the reaction C2H5* → CH3CH* + H* on Al-terminated D023-ZrAl3(110); optB88-vdW//rev-vdW-DF2 (remark: not checked against measurements); reaction energy (each species adsorbed separately): -0.12 eV
elementary step AlH2* → AlH* + H* on the Al/Cu-terminated η2-CuAl(001) surface, with cell axes ordered b < c < a; rev-vdW-DF2 (remark: this method puts whole depositions too far uphill); reaction energy (each species adsorbed separately): 0.04 eV